Calculated properties

bare W(110) surface, surface W atom (bonded to H and 10 W, and to B of the adsorbate; level with the adsorbate-free surface's top heavy atom; one of 3 alike) beside the adsorbed product of the step BH3 → BH2* + H*, coverage 0.88 per nm²; r2SCAN+rVV10 (remark: the product may have lower forms); W–H bond length 2.12 Å; shortest W-W bond distance 2.71 Å; largest bond length d(W–W) 3.22 Å; W–B(ads) bond length 2.16 Å